Simulation summary

With DFT-r2SCAN, we obtain for an O atom (bonded to 1 In, 1 Ga and 1 Zn; to 1 In, 1 Ga and 2 Zn without the defect; 3.47 Å from the defect) at an O vacancy holding one H (charge +1; as H on metal; the missing O was bonded to 1 In and 2 Zn; nearest metals Zn at 1.8 Å, In at 2.2 Å, Zn at 2.3 Å, In at 2.8 Å and Ga at 3.1 Å) in InGaZnO4 quenched into the amorphous state at 270 K ps⁻¹ (remark: not checked against measurements; a learned potential made the glass; includes a lasting rearrangement of the glass; without the cell's charged background, about 0.2 eV higher per unit of positive charge; with the core hole its sign may differ) an O 1s XPS binding energy shift (initial-state approximation) referenced to the mean of all O sites in the defect-free film of -0.03 eV and an initial-state ΔBE(O 1s) vs. the same atom without the defect of 0.03 eV.